Simulation summary

V_O–C_Al in alpha-Al2O3 (charge 0, spin 1/2, about C1 symmetry) was studied in DD-PBE0 on HSE06 geometries (remark: this charge is never the stable one), where its total spin-up minus spin-down population of the Al atoms equals 0.06 electrons, its total spin-up minus spin-down population of the C atoms equals 0.76 electrons and its total spin-up minus spin-down population of the O atoms equals 0.17 electrons.
Within HSE06, Al on Si's site next to interstitial H in alpha-quartz SiO2 [P3221] (charge -1, spin 1/2, about C1 symmetry) (remark: this charge is never the stable one) is found to have a total spin-up minus spin-down population of the Al atoms of 0.00 electrons, a total spin-up minus spin-down population of the H atoms of 0.83 electrons, a total spin-up minus spin-down population of the O atoms of 0.17 electrons and a total spin-up minus spin-down population of the Si atoms of 0.00 electrons.
Mg on Al's site in wurtzite AlN [P63mc] (charge 0, spin 1/2, about C3v symmetry) was studied in r2SCAN on HSE06 geometries, where its total spin-up minus spin-down population of the Al atoms equals -0.01 electrons, its total spin-up minus spin-down population of the Mg atoms equals 0.02 electrons and its total spin-up minus spin-down population of the N atoms equals 0.99 electrons.
Al on Si's site next to interstitial Cr in diamond cubic Si [Fd-3m] (charge 0, spin 5/2, about C3v symmetry) was studied in r2SCAN on HSE06 geometries, where its total spin-up minus spin-down population of the Al atoms equals 0.09 electrons, its total spin-up minus spin-down population of the Cr atoms equals 3.73 electrons and its total spin-up minus spin-down population of the Si atoms equals 1.18 electrons.
Within PBEsol on HSE06 geometries, N_O–Al_Zn in indium gallium zinc oxide InGaZnO4 [P2/m] (Ga and Zn ordered in rows, charge +1, spin 1/2, on the O site with 2 Ga and 2 Zn at a mean 2.03 Å, about Cs symmetry) is found to have a total spin-up minus spin-down population of the Al atoms of 0.00 electrons, a total spin-up minus spin-down population of the Ga atoms of -0.01 electrons, a total spin-up minus spin-down population of the In atoms of 0.00 electrons, a total spin-up minus spin-down population of the N atoms of 0.73 electrons, a total spin-up minus spin-down population of the O atoms of 0.25 electrons and a total spin-up minus spin-down population of the Zn atoms of 0.03 electrons.